Simulation summary

initially bare Ge(100), with buckled dimers (p(2×2)), then modified (added F: 4.7 per nm²), recoil ejection of F from the surface, kick along the outward normal to the F atom, which has 1 F-Ge bond to the surface and is outermost, 1.28 nm² cell at 0 K
functional: r2SCAN
remark: Bader's method divides the host's own bonds unreliably
mean partial charge from Bader analysis on the germanium attached to it before momentum transfer: 0.65 e